First-principles data

According to vdW-DF2, H2O on O-terminated TiN(111), with 1 ML O in the next-layer N sites and 1/3 of the O atoms capped by H (coverage 1.08 per nm², intact) (remark: not checked against measurements; an idealized termination) has an adsorption energy (negative if bound) of -0.52 eV.